Computed values

Q: What does MACE-MPA-0 (machine-learned potential) give for NaLuTi<sub>2</sub>O<sub>6</sub> in Amm2?
A: The formation energy is -3.11 eV/atom.

Task: estimate the LAK result for K<sub>2</sub>SnGeO<sub>4</sub> in C2.
Answer: formation energy -1.78 eV/atom

Task: estimate the revPBE+D3 result for AuLi<sub>2</sub>Cl<sub>3</sub> in Cmcm.
Answer: formation energy -1.38 eV/atom

Task: estimate the r2SCAN result for AlBiO4 in P3221 (remark: doubtful: it includes the strain energy of another functional's geometry).
Answer: formation energy -1.66 eV/atom

Q: What does SevenNet-l3i5 (machine-learned potential) give for KLaHf<sub>2</sub>O<sub>6</sub> in Amm2?
A: The formation energy is -3.30 eV/atom.

Task: estimate the SCAN result for IrCoNiAl<sub>3</sub> in P3m1 (remark: doubtful: it includes the strain energy of another functional's geometry).
Answer: formation energy -0.88 eV/atom

Q: What does PBE give for ScBiRu<sub>2</sub>O<sub>6</sub> in R3?
A: The formation energy is -1.47 eV/atom.

Task: estimate the PBEsol result for MgCuSnGeO6 in R3.
Answer: formation energy -1.70 eV/atom

Task: estimate the MACE-MPA-0 (machine-learned potential) result for WReS2Se2 in P-6m2 (remark: doubtful: it includes the strain energy of another functional's geometry).
Answer: formation energy -0.40 eV/atom

Q: What does PBE give for Hf<sub>3</sub>NbO<sub>8</sub> in P2/m (remark: doubtful: it includes the strain energy of another functional's geometry)?
A: The formation energy is -3.17 eV/atom.

Q: What does PET-MAD-S 1.6 (machine-learned potential) give for rock-salt SnTe in Fm-3m?
A: The formation energy is -0.28 eV/atom.
Measurements on it find a formation enthalpy of -61.1 kJ/mol (cubic).

Task: estimate the PET-OMAD-S (machine-learned potential) result for AgHgS in Cmcm (remark: doubtful: it relaxed to a cell whose proportions differ from the given one's by over 8%).
Answer: formation energy 0.04 eV/atom

Q: What does SCAN give for CrSb2 in Pnnm (remark: doubtful: it includes the strain energy of another functional's geometry)?
A: The formation energy is -0.02 eV/atom.

Q: What does PBE give for AgInSi in I4mm (remark: doubtful: it includes the strain energy of another functional's geometry)?
A: The formation energy is 0.30 eV/atom.

Q: What does PBE give for InBSbAs in Pmm2?
A: The formation energy is 0.29 eV/atom.

Task: estimate the PBE result for CaFe<sub>4</sub>P<sub>2</sub> in P4<sub>2</sub>/mnm.
Answer: formation energy -0.54 eV/atom